Computed values

(101) surface of α-cristobalite SiO2 with 4.9 Q³ silanols/nm², band of the bend of OH bonded to Mo (mixed with the bend of OH bonded to Si; one mode per cell) at the reacting site after the step O-MoCl4* + H2O → O-MoCl3(OH)* + HCl (earlier: MoCl5 binds at O-H and loses Cl as HCl), simulation cell of 1.6 nm²
functional: r2SCAN+rVV10
remark: not checked against measurements; the product may have lower forms
infrared intensity (per cell, field normal to the surface): 30 km/mol

Si(100)-(2×1), with one NH2 and one H on each dimer, and every NH2 on the same side of the row, band of the Si-N stretch of NH2 bonded to Si (mixed with the motion of the slab's own bonds; one mode per cell) at the reacting site before the step N-H* + SiMe3(NMe2) → N-SiMe3* + HNMe2, 1.2 nm² cell
functional: DFT (PBEsol)
remark: not checked against measurements; rough, from few k-points
infrared intensity (per cell, summed over both in-plane directions): 38 km/mol

pristine β-Si3N4(0001), band of the symmetric C-H stretch of CH3 bonded to N (3 modes per cell) at the reacting site after the step Hf(NEtMe)4 → Hf(NEtMe)3* + NEtMe*, simulation cell of 1.5 nm²
functional: r2SCAN+rVV10
remark: not checked against measurements; the product may have lower forms
infrared intensity (per cell, field normal to the surface): 62 km/mol